## MgTa6C3S6 [C2/m, #12]
r2SCAN results
main component Vzz of the EFG tensor at Mg: -0.52 ×10²¹ V/m²
ηQ(Mg): 0.05
Mg quadrupolar coupling constant CQ (absolute value): 2.48 MHz
maximum magnesium nuclear quadrupole resonance (NQR) frequency: 0.745 MHz

## RbAuBrCl2 [C2/m, #12]
r2SCAN+rVV10 results
main component Vzz of the EFG tensor at Rb: 0.57 ×10²¹ V/m²
ηQ(Rb): 0.10
Rb quadrupolar coupling constant CQ (absolute value): 1.85 MHz
maximum rubidium nuclear quadrupole resonance (NQR) frequency: 0.926 MHz
main component Vzz of the EFG tensor at Br: 37.9 ×10²¹ V/m²
ηQ(Br): 0.02

## C6H8F12N4Ta2 [P21/c, #14]
r2SCAN+rVV10 results
main component Vzz of the EFG tensor at Ta: 4.71 ×10²¹ V/m²
ηQ(Ta): 0.23
Ta quadrupolar coupling constant CQ (absolute value): 361 MHz
maximum tantalum nuclear quadrupole resonance (NQR) frequency: 77.0 MHz

## Ba2CuFe2F14 [C2/c, #15]
r2SCAN+U results
main component Vzz of the EFG tensor at Ba: -6.28 ×10²¹ V/m²
ηQ(Ba): 0.13
Ba quadrupolar coupling constant CQ (absolute value): 35.9 MHz
maximum barium nuclear quadrupole resonance (NQR) frequency: 18.0 MHz
main component Vzz of the EFG tensor at Cu: -7.83 ×10²¹ V/m²
ηQ(Cu): 0.05

## Ni2AgIn2 [P4/mbm]
r2SCAN results
main component Vzz of the EFG tensor at Ni: -1.27 ×10²¹ V/m²
ηQ(Ni): 0.97
Ni quadrupolar coupling constant CQ (absolute value): 4.97 MHz
maximum nickel nuclear quadrupole resonance (NQR) frequency: 2.84 MHz
main component Vzz of the EFG tensor at Ag: 6.72 ×10²¹ V/m²
ηQ(Ag): 0.00

## Sr4Au3Bi [I4/mmm, #139]
r2SCAN results
main component Vzz of the EFG tensor at Sr: 1.81 ×10²¹ V/m²
ηQ(Sr): 0.05
Sr quadrupolar coupling constant CQ (absolute value): 13.4 MHz
maximum strontium nuclear quadrupole resonance (NQR) frequency: 2.23 MHz
main component Vzz of the EFG tensor at Bi: 8.56 ×10²¹ V/m²
ηQ(Bi): 0.00

## NiSn3(PO4)4 [Pm, #6]
r2SCAN+U results
main component Vzz of the EFG tensor at Ni: -6.86 ×10²¹ V/m²
ηQ(Ni): 0.00
Ni quadrupolar coupling constant CQ (absolute value): 26.9 MHz
maximum nickel nuclear quadrupole resonance (NQR) frequency: 13.4 MHz

## Sc4IrGa12 [Im-3m]
r2SCAN results
main component Vzz of the EFG tensor at Sc: 2.11 ×10²¹ V/m²
ηQ(Sc): 0.00
Sc quadrupolar coupling constant CQ (absolute value): 11.2 MHz
maximum scandium nuclear quadrupole resonance (NQR) frequency: 2.40 MHz
main component Vzz of the EFG tensor at Ir: 0.00 ×10²¹ V/m²

## Nb3SI7 [P21/c]
r2SCAN+rVV10 results
main component Vzz of the EFG tensor at S: -4.82 ×10²¹ V/m²
ηQ(S): 0.10
S quadrupolar coupling constant CQ (absolute value): 8.08 MHz
maximum sulfur nuclear quadrupole resonance (NQR) frequency: 4.05 MHz

## HfRh4Zn3 [P4/mmm, #123]
r2SCAN results
main component Vzz of the EFG tensor at Rh: -2.64 ×10²¹ V/m²
ηQ(Rh): 0.45

## YZr2InN [P4/mmm, #123]
r2SCAN results
main component Vzz of the EFG tensor at In: 2.19 ×10²¹ V/m²
ηQ(In): 0.00
In quadrupolar coupling constant CQ (absolute value): 40.9 MHz
maximum indium nuclear quadrupole resonance (NQR) frequency: 6.82 MHz
main component Vzz of the EFG tensor at N: 1.21 ×10²¹ V/m²
ηQ(N): 0.00

## Y3PtGa3Si2 [P-62m, #189]
r2SCAN results
main component Vzz of the EFG tensor at Si: -4.64 ×10²¹ V/m²
ηQ(Si): 0.00

## RbCl4F [C2/c]
r2SCAN+rVV10 results
main component Vzz of the EFG tensor at Rb: -3.53 ×10²¹ V/m²
ηQ(Rb): 0.93
Rb quadrupolar coupling constant CQ (absolute value): 11.4 MHz
maximum rubidium nuclear quadrupole resonance (NQR) frequency: 6.46 MHz
main component Vzz of the EFG tensor at F: -9.31 ×10²¹ V/m²
ηQ(F): 0.40

## SrAu2Sn2 [C2/m, #12]
r2SCAN results
main component Vzz of the EFG tensor at Sr: -2.95 ×10²¹ V/m²
ηQ(Sr): 0.24
Sr quadrupolar coupling constant CQ (absolute value): 21.7 MHz
maximum strontium nuclear quadrupole resonance (NQR) frequency: 3.60 MHz
main component Vzz of the EFG tensor at Sn: 8.17 ×10²¹ V/m²
ηQ(Sn): 0.35

## LiHgI3 [Cmc21, #36]
r2SCAN+rVV10 results
main component Vzz of the EFG tensor at Li: 0.009 ×10²¹ V/m²
ηQ(Li): 0.72
Li quadrupolar coupling constant CQ (absolute value): 0.0085 MHz
maximum lithium nuclear quadrupole resonance (NQR) frequency: 0.0046 MHz

## MnRh2Te4 [Fd-3m, #227]
r2SCAN+rVV10 results
main component Vzz of the EFG tensor at Mn: 0.00 ×10²¹ V/m²
main component Vzz of the EFG tensor at Rh: -3.85 ×10²¹ V/m²
ηQ(Rh): 0.00
main component Vzz of the EFG tensor at Te: -1.85 ×10²¹ V/m²
ηQ(Te): 0.00